Calculations on Na impurity in copper dialuminide in I4/mcm (chemical potentials bounded by the elemental phases or spontaneous vacancy formation, competing compounds not considered) with PBEsol on r²SCAN geometries (remark: the same calculation in r2SCAN missed its lab check; this route is in doubt) yield a Q (V_Al mechanism, equilibrium, Cu-rich, from the most stable site) of 1.68 eV and an activation energy for Al-vacancy-mediated diffusion at equilibrium under Al-rich conditions, referenced to the most stable site of 1.94 eV.